First-principles data

formula & symmetry & system & theory & remark & result \\
\hline
NiPd & P-3m1 & - & PBE & - & length of lattice vector a 2.693 Å; lattice parameter c 8.521 Å; D_calc 10.24 g/cm^3; average nearest-neighbour interatomic distance 2.536 Å; minimum nearest-neighbour distance 2.434 Å \\
YLuCl6 & P-6 & neutral Cl vacancy (next to 8 Cl, 2 Lu and 1 Y), 24-atom cell & r2SCAN & - & average outward displacement of the defect's nearest neighbors -0.018 Å; maximum host-atom displacement 0.356 Å \\
Sn3GeHf2N8 & Pm & - & GLLB-SC & doubtful & hole effective mass m_h* harmonically averaged over directions 1.708 m0 \\
In2SbBi & - & Si substituting for Bi (site 2 of 3) in a sheet, 1 in 6 & PET-OMat-S (machine-learned potential) & - & ΔE_sub 1.24 eV \\
ordered Ge1.5Si1.5N4 & C2 & point defect V(N) (q = 0) (site 4 of 4), 28-atom cell & PBEsol & doubtful: the moment doesn't fit the electron count, so bands are partly filled on this k-mesh & calculated largest gap near E_F 1.209 eV; calculated HOMO-LUMO energy gap ΔE_HL 0.000 eV \\
Ta2Se4S & Cm & - & vdW-DF-cx & - & volume per atom 22.3 Å³/atom \\
MoCrC2(10-10) & P-3m1 & 9.7 Å film & r2SCAN & doubtful & DOS within ~0.2 eV of E_F 0.507 states/eV per atom \\
InGaAlN3 & Imm2 & neutral N vacancy (next to 2 Ga and 2 In), 30-atom cell & PW91 & - & calculated largest gap near E_F 1.991 eV; calculated HOMO-LUMO energy gap ΔE_HL 0.000 eV \\
ScInAl2N4 & I-4 & point defect Si(In), under -1% of biaxial strain in the (001) plane, 1 in 4 & PBEsol & - & length of lattice vector a 4.640 Å; lattice parameter c 9.019 Å; average distance from the impurity site to the 4 nearest atoms 1.822 Å; atomic volume change ΔΩ/Ω_0 -1.937 % \\
Pt3PdSi4 & Pm & point defect V(Pd) (q = 0), 32-atom cell, from the pure elements & PET-OMat-S (machine-learned potential) & - & E_f 1.73 eV \\
In2BiTe3 & P-3m1 & - & PBEsol & - & heat of formation -0.24 eV/atom \\
In5P2AsSb2 & Cm & - & r2SCAN & - & length of lattice vector a 22.77 Å; unit-cell parameter b 4.386 Å; lattice parameter c 6.203 Å; D_calc 5.318 g/cm^3; average nearest-neighbour interatomic distance 2.629 Å; cell angle beta (conventional cell) 105.8 degrees \\
Mg2ZnO3(11-20) & P-3m1 & 6.0 Å film & PBEsol & - & valence band maximum below the vacuum level 4.82 eV \\
Pt3SSe5 & - & point defect Pt(Se) (q = 0) (site 3 of 5) in a sheet, 27-atom cell & LDA & - & thickness d from the bottommost to the topmost atom 2.727 Å; average outward displacement of the defect's nearest neighbors 0.003 Å; maximum host-atom displacement 0.033 Å \\
Pb2SeTe & P-1 & (001) surface, 21.8 Å film & HSE06@PBE & - & electron affinity 3.47 eV \\
vacancy-ordered double perovskite Cs2PbCl6(111) & - & 12.5 Å film & r²SCAN+D3(BJ) & - & electron affinity 5.47 eV \\